Calculated properties

crystal	system	method	remark	initial-state Ga 1s binding energy relative to the average for gallium in the defect-free film [eV]	defect-induced initial-state shift in the Ga 1s binding energy of the same atom [eV]
non-crystalline In–Ga–Zn oxide with [In]:[Ga]:[Zn] = 2:1:1	Ga atom (bonded to 4 O; 2.74 Å from the defect) at an O vacancy holding one H (charge +1; as H on metal; the missing O was bonded to 1 In and 2 Ga; nearest metals In at 1.9 Å, Ga at 2.4 Å, Ga at 2.7 Å, Zn at 3.2 Å and Zn at 3.3 Å)	DFT (r2SCAN)	not checked against measurements; a learned potential made the glass; without the cell's charged background, about 0.2 eV higher per unit of positive charge; with the core hole its sign may differ	-0.09	0.06
amorphous In-Ga-Zn oxide (In:Ga:Zn = 1:2:1)	Ga atom (bonded to 4 O; to 5 O without the defect; 3.85 Å from the defect) at an O vacancy (charge +2; the missing O was bonded to 1 In, 2 Ga and 1 Zn; nearest metals Ga at 2.4 Å, Zn at 2.5 Å, In at 2.5 Å, Ga at 2.8 Å and Ga at 3.6 Å)	DFT (r2SCAN)	not checked against measurements; a learned potential made the glass; without the cell's charged background, about 0.2 eV higher per unit of positive charge; with the core hole its sign may differ	-0.01	0.02
indium gallium oxide (amorphous, 1 In per 5 Ga)	Ga atom (bonded to 4 O; 2.82 Å from the defect) at an O vacancy (charge +2; the missing O was bonded to 1 In and 3 Ga; nearest metals In at 2.0 Å, Ga at 2.2 Å, Ga at 2.4 Å, Ga at 2.8 Å and Ga at 3.3 Å)	DFT (r2SCAN)	not checked against measurements; a learned potential made the glass; includes a lasting rearrangement of the glass; without the cell's charged background, about 0.2 eV higher per unit of positive charge; with the core hole its sign may differ	0.69	0.20
amorphous InGaZnO4 (cooled at 3 K/ps)	Ga atom (bonded to 4 O; 3.72 Å from the defect) at an O vacancy (charge +2; the missing O was bonded to 2 Ga and 2 Zn; nearest metals Ga at 2.1 Å, Zn at 2.2 Å, Zn at 2.3 Å, Ga at 2.3 Å and In at 3.4 Å)	DFT (r2SCAN)	not checked against measurements; a learned potential made the glass; without the cell's charged background, about 0.2 eV higher per unit of positive charge; with the core hole its sign may differ	0.43	0.30
indium gallium oxide (amorphous, 2 In per 1 Ga)	Ga atom (bonded to 5 O; 3.88 Å from the defect) at an O vacancy holding two H (charge 0; as two H on metals; the missing O was bonded to 4 In; nearest metals In at 2.1 Å, In at 2.2 Å, In at 2.6 Å, In at 2.6 Å and In at 3.5 Å)	DFT (r2SCAN)	not checked against measurements; a learned potential made the glass; with the core hole its sign may differ	-0.16	0.04
non-crystalline In–Ga–Zn oxide with [In]:[Ga]:[Zn] = 1:3:6	Ga atom (with a share of the trapped electrons; neighbours O at 1.82, 1.87 and 1.93 Å; nearest metal Ga at 2.34 Å; 4.9 Å from the defect) at interstitial H (charge -1; as a hydroxyl; nearest metals Ga at 2.4 Å, Zn at 2.5 Å, Zn at 2.6 Å, Zn at 2.7 Å and Ga at 2.9 Å)	DFT (r2SCAN)	not checked against measurements; a learned potential made the glass; metals trap two of the electrons, and in HSE06 such forms are almost never as stable as charge +1; includes a lasting rearrangement of the glass; without the cell's charged background, about 0.2 eV higher per unit of positive charge; with the core hole its sign may differ	-0.14	-0.17
non-crystalline In–Ga–Zn oxide with [In]:[Ga]:[Zn] = 1:1:4	Ga atom (bonded to 4 O; 3.89 Å from the defect) at an O vacancy (charge 0; the missing O was bonded to 1 In, 1 Ga and 1 Zn; nearest metals In at 1.9 Å, Zn at 2.0 Å, Ga at 2.0 Å, Zn at 3.2 Å and Zn at 3.3 Å)	DFT (r2SCAN)	not checked against measurements; a learned potential made the glass; it may ionize in a larger cell; with the core hole its sign may differ	-0.12	-0.03
amorphous In-Ga-Zn oxide (In:Ga:Zn = 2:1:2)	Ga atom (bonded to 4 O; 3.23 Å from the defect) at an O vacancy (charge +2; the missing O was bonded to 2 In, 1 Ga and 1 Zn; nearest metals Ga at 2.1 Å, Zn at 2.4 Å, In at 2.4 Å, In at 2.6 Å and Ga at 3.2 Å)	DFT (r2SCAN)	not checked against measurements; a learned potential made the glass; without the cell's charged background, about 0.2 eV higher per unit of positive charge; with the core hole its sign may differ	0.12	-0.01
glassy Ga₂O₃	Ga atom (bonded to 4 O; 3.67 Å from the defect) at interstitial H (charge -1; as a hydroxyl; nearest metals Ga at 2.3 Å, Ga at 2.5 Å, Ga at 2.6 Å, Ga at 2.9 Å and Ga at 3.2 Å)	DFT (r2SCAN)	not checked against measurements; a learned potential made the glass; metals trap two of the electrons, and in HSE06 such forms are almost never as stable as charge +1; includes a lasting rearrangement of the glass; without the cell's charged background, about 0.2 eV higher per unit of positive charge; with the core hole its sign may differ	-0.10	-0.21
amorphous In-Ga-Zn oxide (In:Ga:Zn = 1:3:2)	Ga atom (bonded to 4 O; 3.69 Å from the defect) at interstitial H (charge +1; as a hydroxyl; nearest metals Zn at 2.2 Å, Zn at 2.4 Å, Ga at 2.4 Å, Zn at 2.5 Å and Zn at 2.5 Å)	DFT (r2SCAN)	not checked against measurements; a learned potential made the glass; without the cell's charged background, about 0.2 eV higher per unit of positive charge; with the core hole its sign may differ	0.06	-0.03
amorphous In-Ga oxide (In:Ga = 1:1)	Ga atom (neighbours O at 1.84, 1.84 and 1.87 Å; H at 1.55 Å; nearest metal Ga at 3.11 Å; 1.55 Å from the defect) at interstitial H (charge -1; as H on metal; nearest metals Ga at 1.5 Å, In at 1.9 Å, In at 3.1 Å, Ga at 3.2 Å and Ga at 3.2 Å)	DFT (r2SCAN)	not checked against measurements; a learned potential made the glass; usually not the lowest form at this charge; without the cell's charged background, about 0.2 eV higher per unit of positive charge; with the core hole its sign may differ	-0.05	-0.45
non-crystalline In–Ga–Zn oxide with [In]:[Ga]:[Zn] = 4:1:1	Ga atom (bonded to 5 O; 3.76 Å from the defect) at interstitial H (charge -1; as a hydroxyl; nearest metals In at 2.3 Å, Zn at 2.4 Å, In at 2.6 Å, In at 2.7 Å and In at 3.4 Å)	DFT (r2SCAN)	not checked against measurements; a learned potential made the glass; it may ionize in a larger cell; metals trap two of the electrons, and in HSE06 such forms are almost never as stable as charge +1; includes a lasting rearrangement of the glass; without the cell's charged background, about 0.2 eV higher per unit of positive charge; with the core hole its sign may differ	-0.19	-0.14
gallium zinc oxide (amorphous, 2 Ga per 1 Zn)	Ga atom (bonded to 4 O; 2.76 Å from the defect) at interstitial H (charge +1; as a hydroxyl; nearest metals Ga at 2.2 Å, Ga at 2.3 Å, Ga at 2.6 Å, Ga at 2.8 Å and Ga at 3.4 Å)	DFT (r2SCAN)	not checked against measurements; a learned potential made the glass; without the cell's charged background, about 0.2 eV higher per unit of positive charge; with the core hole its sign may differ	0.04	-0.03
amorphous In-Ga oxide (In:Ga = 1:2)	Ga atom (bonded to 4 O and 1 H; to 4 O without the defect; 2.15 Å from the defect) at interstitial H (charge -1; as H on metal; nearest metals In at 1.8 Å, Ga at 2.1 Å, Ga at 3.1 Å, Ga at 3.4 Å and Ga at 3.7 Å)	DFT (r2SCAN)	not checked against measurements; a learned potential made the glass; usually not the lowest form at this charge; without the cell's charged background, about 0.2 eV higher per unit of positive charge; with the core hole its sign may differ	0.31	-0.02
gallium zinc oxide (amorphous, 5 Ga per 1 Zn)	Ga atom (bonded to 5 O; 3.46 Å from the defect) at interstitial H (charge -1; as a hydroxyl; nearest metals Ga at 2.3 Å, Zn at 2.8 Å, Ga at 3.0 Å, Ga at 3.1 Å and Ga at 3.1 Å)	DFT (r2SCAN)	not checked against measurements; a learned potential made the glass; metals trap two of the electrons, and in HSE06 such forms are almost never as stable as charge +1; without the cell's charged background, about 0.2 eV higher per unit of positive charge; with the core hole its sign may differ	-0.13	-0.11
non-crystalline In–Ga–Zn oxide with [In]:[Ga]:[Zn] = 2:2:1	Ga atom (bonded to 4 O; 3.23 Å from the defect) at interstitial H (charge +1; as a hydroxyl; nearest metals Ga at 2.3 Å, Zn at 2.6 Å, Ga at 2.9 Å, In at 3.1 Å and Ga at 3.2 Å)	DFT (r2SCAN)	not checked against measurements; a learned potential made the glass; includes a lasting rearrangement of the glass; without the cell's charged background, about 0.2 eV higher per unit of positive charge; with the core hole its sign may differ	0.52	-0.03
non-crystalline In–Ga–Zn oxide with [In]:[Ga]:[Zn] = 4:2:3	Ga atom (bonded to 4 O; 3.33 Å from the defect) at interstitial H (charge +1; as a hydroxyl; nearest metals Zn at 2.5 Å, In at 2.6 Å, In at 2.9 Å, In at 3.1 Å and Ga at 3.2 Å)	DFT (r2SCAN)	not checked against measurements; a learned potential made the glass; without the cell's charged background, about 0.2 eV higher per unit of positive charge; with the core hole its sign may differ	0.25	0.08
non-crystalline In–Ga–Zn oxide with [In]:[Ga]:[Zn] = 2:3:1	Ga atom (bonded to 4 O; 2.72 Å from the defect) at interstitial H (charge +1; as a hydroxyl; nearest metals Ga at 2.6 Å, In at 2.6 Å, Ga at 2.7 Å, In at 2.8 Å and In at 3.0 Å)	DFT (r2SCAN)	not checked against measurements; a learned potential made the glass; without the cell's charged background, about 0.2 eV higher per unit of positive charge; with the core hole its sign may differ	-0.01	0.01